| Formula | System | Theory | Remark | Result |
|---|---|---|---|---|
| low-density amorphous InGaZnO4 (5.24 g/cm³) | Zn atom (bonded to 4 O; to 5 O without the defect; 2.29 Å from the defect) at an O vacancy (charge 0; the missing O was bonded to 2 In and 2 Zn; nearest metals In at 1.5 Å, Zn at 2.3 Å, In at 2.3 Å, Zn at 3.3 Å and Ga at 3.4 Å) | HSE06 on r2SCAN geometries | such values missed their lab check; a learned potential made the glass | electric quadrupole interaction constant C_Q(⁶⁷Zn) -24.8 MHz |
| a-WO3 with 4.1 OH/nm² (W native oxide model) | reaction O-H* + Si(nPr)(OMe)3 → O-Si(nPr)(OMe)2* + MeOH (Si(nPr)(OMe)3 = trimethoxy(propyl)silane), 1.46 nm² supercell, gas pressure 10 Pa | transition-state theory on rev-vdW-DF2//r2SCAN+rVV10 | this method missed its lab check on sticking probabilities; a higher saddle may lie on the way; an upper limit; no saddle was found; one patch of a glass that a learned potential made | log10 of the reaction probability per surface collision at 250 °C 0.0 |
| vapor-phase ligand metathesis of AlF3 with BCl3 giving AlClF2 and BCl2F | - | ωB97M-V//ωB97X-D3(BJ) | not checked against measurements | enthalpy of reaction at 298 K -39.2 kJ/mol; Gibbs free energy of reaction at 100 °C and 1 bar -46.3 kJ/mol; Gibbs free energy of reaction at 200 °C and 1 bar -48.1 kJ/mol; Gibbs free energy of reaction at 300 °C and 1 bar -50.0 kJ/mol; Gibbs free energy of reaction at 400 °C and 1 bar -51.8 kJ/mol |
| hydroxylated α-Al2O3(0001), with 15.3 bridging OH per nm² | Al atom (bonded to 3 Cl, and to O of the surface) of intact adsorbed AlCl3, coverage 0.73 per nm² | r2SCAN+rVV10 | - | shortest Al-Cl bond distance 2.14 Å; longest Al–Cl bond 2.15 Å; r(Al_ads–O_surf) 1.82 Å; perpendicular height above the outermost heavy atom of the adsorbate-free substrate 2.1 Å |